First-principles data

Within r2SCAN+rVV10, a neutral La monovacancy in LaCuSb2 (space group P4/nmm) (La-rich limit) is found to have a formation energy of 4.98 eV.

A neutral Pt monovacancy in Y3Pt2Ga9 (space group Immm) (Pt-rich limit) was studied in DFT-r2SCAN, where its formation energy equals 2.23 eV.